Calculated properties

When B2 Fe1 Ni1 [I-4m2] (-4.5% biaxial strain parallel to (110)) is calculated with MACE-MPA-0 (machine-learned potential), the energy relative to the unstrained cell is 55.53 meV/atom and the mean in-plane stress, positive in tension is -28.98 GPa.
When Rh1 Sn1 [P213] ([110] axis strained uniaxially by -1%) is calculated with DFT (r2SCAN), the energy relative to the unstrained cell is 0.950 meV/atom and the uniaxial stress, positive in tension is -1.708 GPa.
When ZrO2 [P42/nmc] (+1% biaxial strain in the (110) plane) is calculated with DFT (PBEsol), the energy relative to the unstrained cell is 2.455 meV/atom and the mean in-plane stress, positive in tension is 3.895 GPa.
When ZnBi2O6 [Pmn21] (-2.4% uniaxial strain along [010]) is calculated with DFT (PBE), the energy relative to the unstrained cell is 2.071 meV/atom and the uniaxial stress, positive in tension is -1.743 GPa.
We ran DFT (PBE) on BaSrHf2O6 [P4/mmm] (+1.6% biaxial strain in the (001) plane, other dimensions held) and found that its energy relative to the unstrained cell is 8.631 meV/atom and its mean in-plane stress, positive in tension is 5.873 GPa.
We ran PET-MAD-S 1.6 (machine-learned potential) on dolomite-type SrB2SnO6 [R-3] (+3% biaxial strain in the (0001) plane) and found that its energy relative to the unstrained cell is 15.15 meV/atom and its mean in-plane stress, positive in tension is 6.861 GPa.
When Hg1 Te4 Zn3 [P3m1] (+3% biaxial strain parallel to (11-20)) is calculated with DFT (PBEsol), the energy relative to the unstrained cell is 13.10 meV/atom and the mean in-plane stress, positive in tension is 2.478 GPa.
When Cd2 S7 Se1 Zn6 [P3m1] (-1.6% biaxial strain parallel to (0001)) is calculated with DFT (PBEsol), the energy relative to the unstrained cell is 4.983 meV/atom.
When Pt1 Rh1 W6 [P4/mmm] (-1% biaxial strain parallel to (001)) is calculated with MACE-MPA-0 (machine-learned potential), the energy relative to the unstrained cell is 2.648 meV/atom and the mean in-plane stress, positive in tension is -2.800 GPa.
We ran PET-OMat-S (machine-learned potential) on Bi1 Li1 O6 Sn1 Ti1 [R3] ([11-20] axis strained uniaxially by +1.5%) and found that its energy relative to the unstrained cell is -0.045 meV/atom and its uniaxial stress, positive in tension is 0.070 GPa.
When tetragonal ZrOS (under biaxial strain of -3.6% in the (110) plane, other dimensions fixed) is calculated with DFT (PBEsol), the energy relative to the unstrained cell is 53.56 meV/atom and the mean in-plane stress, positive in tension is -19.50 GPa.
We ran DFT (PBE) on Bi1 Ge1 Sb1 Te4 [C2/m] (+2% biaxial strain parallel to (001)) and found that its energy relative to the unstrained cell is 5.149 meV/atom and its mean in-plane stress, positive in tension is 1.266 GPa.
When Hf1 Mo2 N4 Zr1 [P-6m2] (+2% biaxial strain parallel to (0001)) is calculated with DFT (PBE), the energy relative to the unstrained cell is 14.83 meV/atom and the mean in-plane stress, positive in tension is 10.60 GPa.
When Ge3 O8 Sn1 [C2/m] (-1% biaxial strain parallel to (001)) is calculated with DFT (PBE), the energy relative to the unstrained cell is 2.259 meV/atom and the mean in-plane stress, positive in tension is -3.234 GPa.
We ran PET-OMAD-S (machine-learned potential) on Al1 C1 Cr1 Nb1 [P-6m2] (under biaxial strain of +2.4% in the (11-20) plane, other dimensions fixed) and found that its energy relative to the unstrained cell is 17.24 meV/atom and its mean in-plane stress, positive in tension is 8.633 GPa.
When CdPb3Te4 [Pm-3m] (+0.8% biaxial strain in the (001) plane) is calculated with DFT (PBEsol), the energy relative to the unstrained cell is 1.556 meV/atom and the mean in-plane stress, positive in tension is 0.960 GPa.
When a sheet of Bi5SbS9 (+2% biaxial strain in its plane) is calculated with PET-OMAD-S (machine-learned potential), the energy relative to the unstrained cell is 5.115 meV/atom and the mean in-plane stress, positive in tension is 1.441 N/m.
We ran DFT (PBEsol) on anatase TiO2 [I41/amd] (-1% uniaxial strain along [110]) and found that its energy relative to the unstrained cell is 0.615 meV/atom and its uniaxial stress, positive in tension is -1.675 GPa.
When HfZrTi2O8 [Pmm2] (+1.5% shear strain between [001] and [010]) is calculated with MACE-MPA-0 (machine-learned potential), the energy relative to the unstrained cell is 0.133 meV/atom and the shear stress is 0.308 GPa.
We ran DFT (PBEsol) on As1 Ga1 In1 P1 [P3m1] (-2.4% biaxial strain parallel to (0001)) and found that its energy relative to the unstrained cell is 12.82 meV/atom and its mean in-plane stress, positive in tension is -3.625 GPa.
When Ag2 O2 Pd1 [Immm] (+1.2% biaxial strain parallel to (001)) is calculated with DFT (PBE), the energy relative to the unstrained cell is 1.954 meV/atom and the mean in-plane stress, positive in tension is 1.926 GPa.
When Ti4CN3 [Cmmm] (-1% biaxial strain in the (001) plane) is calculated with GFN1-xTB (tight binding), the energy relative to the unstrained cell is 2.191 meV/atom and the mean in-plane stress, positive in tension is -4.292 GPa.
We ran DFT (PBEsol) on Hf2ZrTiO8 [Cm] (+3% uniaxial strain along [001], other dimensions held) (remark: doubtful) and found that its energy relative to the unstrained cell is 11.76 meV/atom.
When Ba1 O6 Ru2 Sr1 [Amm2] (shear strain of +4.5% between the [001] and [010] directions) is calculated with SevenNet-0 (machine-learned potential), the energy relative to the unstrained cell is 4.050 meV/atom and the shear stress is 2.188 GPa.